formula  space group  case  theory  remark  result
AgAu₂Ca₃Pt₃Sr₃  C2, monoclinic  -  DFT-PBEsol  -  cell volume per atom 25.2 Å³ per atom
Ba4Ag2AsP  P2/m  -  DFT-r2SCAN  doubtful: two programs disagree under PBEsol  m_h* (harmonic average over directions) 1.500 m_0
CuY₄Zr  P4/mmm, tetragonal  -  DFT-PBEsol  -  density of electronic states g(E) within roughly 0.2 eV on either side of the Fermi level 1.175 states/eV per atom; G_H 29.85 GPa; Young's modulus E in the Hill approximation 75.62 GPa; elastic stiffness coefficient c11 101.1 GPa; elastic stiffness coefficient c12 26.62 GPa; elastic stiffness coefficient c13 36.58 GPa
SSe₃TeZn₅  Cm, monoclinic  +2% equibiaxial strain in (001), other strain components zero  evGW0@r2SCAN  -  calculated E_g^dir 2.326 eV